Computed values

Compound	Symmetry	Case	Functional	Minimum Fe–Se interatomic distance in charge state +2 [Å]	Minimum Fe–Se interatomic distance in charge state +1 [Å]
Zn3MgSe4	#215	Fe interstitial, an ordered alloy	DD-RSH-CAM	2.51	2.39